Computed values

Zn₂Ta₂NF₁₁ [No. 67] by HSE06 hybrid DFT -> magnetic moment per atom 0.00 Bohr magnetons per atom
Y₇Rh₂Te₂ [No. 44], neutral vacancy on the Y sublattice by r2SCAN meta-GGA -> change in net magnetic moment per vacancy 3.61 μB